Calculated properties

1. Sr2PdPt3Si4 (space group No. 115): r2SCAN reflectance (λ = 450 nm) 44 %, reflectance (λ = 550 nm) 65 %, reflectance (λ = 633 nm) 64 %, reflectance (λ = 650 nm) 65 %
2. NiPdAuIn (space group No. 216): r2SCAN reflectance (λ = 450 nm) 53 %, reflectance (λ = 550 nm) 58 %, reflectance (λ = 633 nm) 60 %, reflectance (λ = 650 nm) 60 %
3. Y2Mg6Zr (space group No. 191): r2SCAN reflectance (λ = 450 nm) 56 %, reflectance (λ = 550 nm) 64 %, reflectance (λ = 633 nm) 64 %, reflectance (λ = 650 nm) 64 %
4. Y2RhZn6 (space group No. 164): r2SCAN reflectance (λ = 450 nm) 58 %, reflectance (λ = 550 nm) 56 %, reflectance (λ = 633 nm) 61 %, reflectance (λ = 650 nm) 62 %
5. Ca2RhIr3Ge4 (space group P-4m2): r2SCAN reflectance (λ = 450 nm) 49 %, reflectance (λ = 550 nm) 55 %, reflectance (λ = 633 nm) 61 %, reflectance (λ = 650 nm) 62 %
6. Ba3Cu2Ga3 (space group C2/m): r2SCAN reflectance (λ = 450 nm) 45 %, reflectance (λ = 550 nm) 59 %, reflectance (λ = 633 nm) 59 %, reflectance (λ = 650 nm) 59 %
7. BaRhZn2 (space group No. 63): r2SCAN reflectance (λ = 450 nm) 53 %, reflectance (λ = 550 nm) 57 %, reflectance (λ = 633 nm) 55 %, reflectance (λ = 650 nm) 55 %
8. Ti4WIr5 (space group No. 123): r2SCAN reflectance (λ = 450 nm) 57 %, reflectance (λ = 550 nm) 57 %, reflectance (λ = 633 nm) 54 %, reflectance (λ = 650 nm) 53 %
9. ZrNb2Sb (space group No. 63): r2SCAN reflectance (λ = 450 nm) 53 %, reflectance (λ = 550 nm) 51 %, reflectance (λ = 633 nm) 53 %, reflectance (λ = 650 nm) 54 %
10. Ni3PdSi4 (space group No. 11): r2SCAN reflectance (λ = 450 nm) 48 %, reflectance (λ = 550 nm) 50 %, reflectance (λ = 633 nm) 49 %, reflectance (λ = 650 nm) 49 %
11. Ti2CrGe2 (space group No. 127): r2SCAN reflectance (λ = 450 nm) 53 %, reflectance (λ = 550 nm) 52 %, reflectance (λ = 633 nm) 51 %, reflectance (λ = 650 nm) 50 %
12. Ag2InAl (space group No. 25): r2SCAN reflectance (λ = 450 nm) 72 %, reflectance (λ = 550 nm) 75 %, reflectance (λ = 633 nm) 78 %, reflectance (λ = 650 nm) 78 %
13. Fe3Zn4 (space group No. 139): r2SCAN reflectance (λ = 450 nm) 49 %, reflectance (λ = 550 nm) 56 %, reflectance (λ = 633 nm) 60 %, reflectance (λ = 650 nm) 61 %
14. SrCaZn2Sn2 (space group No. 164): r2SCAN reflectance (λ = 450 nm) 45 %, reflectance (λ = 550 nm) 59 %, reflectance (λ = 633 nm) 61 %, reflectance (λ = 650 nm) 60 %
15. NbV2 (space group P63/mmc): r2SCAN reflectance (λ = 450 nm) 61 %, reflectance (λ = 550 nm) 65 %, reflectance (λ = 633 nm) 63 %, reflectance (λ = 650 nm) 63 %
16. BaIrP (space group No. 64): r2SCAN reflectance (λ = 450 nm) 39 %, reflectance (λ = 550 nm) 41 %, reflectance (λ = 633 nm) 40 %, reflectance (λ = 650 nm) 40 %
17. MgHf4SnC2 (space group No. 187): r2SCAN reflectance (λ = 450 nm) 42 %, reflectance (λ = 550 nm) 47 %, reflectance (λ = 633 nm) 58 %, reflectance (λ = 650 nm) 59 %
18. Pd4CuSn (space group No. 12): r2SCAN reflectance (λ = 450 nm) 52 %, reflectance (λ = 550 nm) 57 %, reflectance (λ = 633 nm) 61 %, reflectance (λ = 650 nm) 63 %
19. PuPtH6 (space group No. 166): r2SCAN reflectance (λ = 450 nm) 14 %, reflectance (λ = 550 nm) 12 %, reflectance (λ = 633 nm) 15 %, reflectance (λ = 650 nm) 15 %
20. Sc4SnC2Bi (space group No. 187): r2SCAN reflectance (λ = 450 nm) 44 %, reflectance (λ = 550 nm) 53 %, reflectance (λ = 633 nm) 54 %, reflectance (λ = 650 nm) 53 %
21. LaAg10Zn2 (space group Fmmm): r2SCAN reflectance (λ = 450 nm) 67 %, reflectance (λ = 550 nm) 73 %, reflectance (λ = 633 nm) 76 %, reflectance (λ = 650 nm) 76 %
22. Ti6CN5 (space group No. 12): r2SCAN reflectance (λ = 450 nm) 23 %, reflectance (λ = 550 nm) 37 %, reflectance (λ = 633 nm) 74 %, reflectance (λ = 650 nm) 77 %
23. Zr2TiNbO (space group No. 123): r2SCAN reflectance (λ = 450 nm) 52 %, reflectance (λ = 550 nm) 59 %, reflectance (λ = 633 nm) 59 %, reflectance (λ = 650 nm) 59 %
24. SrPt3P (space group P4/nmm): r2SCAN reflectance (λ = 450 nm) 52 %, reflectance (λ = 550 nm) 56 %, reflectance (λ = 633 nm) 55 %, reflectance (λ = 650 nm) 55 %